DFT results

According to optB86b-vdW, monoclinic Y2CuAgSn intermetallic (space group Pm, no. 6) (remark: doubtful: it includes the strain energy of another functional's geometry) has an alloy formation enthalpy from the Cmmm parent compounds Y2Cu2Sn and Y2Ag2Sn of 12.56 meV/atom. According to HISS, monoclinic Y4Cu3AgSn2 intermetallic (space group Cm, no. 8) (remark: doubtful: the cell and its end members may not have kept one structure) has an alloy formation enthalpy from the Cmmm parent compounds Y2Cu2Sn and Y2Ag2Sn of 8.793 meV/atom.